| crystal | functional | remark | zero-frequency relative permittivity of the film's bulk crystal in the out-of-plane direction | bulk electronic dielectric constant of the film material normal to the interface |
|---|---|---|---|---|
| AlN(11-20)/Pd(111) interface | r²SCAN+rVV10 | this method missed its lab check | 7.74 | 4.19 |
| PbZrO₃(001) (distorted by relaxation)/Mo₂N(001) interface | r²SCAN+rVV10 | this method missed its lab check | 89.1 | 5.72 |
| I41/amd HfSiO4(110) on Fm-3m TiC(100) | r²SCAN+rVV10 | this method missed its lab check | 11.4 | 3.66 |
| F-43m BN(110) on Fm-3m Cu(110) | r²SCAN+rVV10 | this method missed its lab check | 6.94 | 4.47 |